HgAs2O6 (space group P-31m) by vdW-DF → elastic stiffness constant C33 129.5 GPa, elastic stiffness constant C44 20.06 GPa, Poisson's ratio (Voigt–Reuss–Hill average) 0.337, polycrystalline P-wave velocity 5.008 km s⁻¹, polycrystalline transverse sound velocity 2.482 km s⁻¹, Debye temperature from elastic constants 354.8 K
awaruite (Ni3Fe) by PBE → Debye temperature from elastic constants 502.0 K [lab value: Ni3Fe (phase not stated): Debye temperature 400 K (calorimetric, approximate value, specific heat)]
TaWCrAsP2 (space group Cm) by LDA → volume per atom 14 Å³ per atom
cesium oxide Cs2O, 2D form by PET-OMat-S (machine-learned potential) → average in-plane Young's modulus Y_2D 11.05 N/m